Compound	Symmetry	System	Method	Theoretical bandgap [eV]
CNRb	Pmmn	using the KCN cell parameters	DD-r2SCANH	9.29
BaCa₃Ge₄O₁₂	Pm	-	LDA	1.33
PdSnBi	R-3m	-	HSE06+D3(BJ)	0.00
monoclinic Te₂V	-	-	r2SCAN+rVV10	0.00
CrCo2PdN	P4/mmm	+2.4% uniaxial strain along [001], other dimensions held	PBEsol+DMFT	0.00
Ba₂GeSe₄	P2₁/m	+2% isotropic strain within the (100) plane	HSE06	2.52
MgSc2Ir	P4/mmm	+1% biaxial strain in the (110) plane	HSE12s	0.00
OP₂Ti₆	C2/m	-	HISS	0.00
Mg₂N₄SiSn	I4̄2m	-	HSE06	2.75
Cd₂Se₃TeZn₂	C2	-0.5% isotropic strain within the (001) plane	HSE06	1.74
Ir₃Si	I4/mcm	-	HSE06	0.00
HgSSeZn	P3m1	-	WC	0.18
In₂MgS₄	R3̄m	-	LDA	0.90
CuTa₂	Fmmm	-	WC	0.00
Ba₂Cd₄InSi₃	P4̄m2	using the Ba₂Ag₄InSi₃ cell parameters	mBEEF	0.00
B₄Fe₂Mo	Immm	+1% isotropic strain within the (001) plane	PBEsol	0.00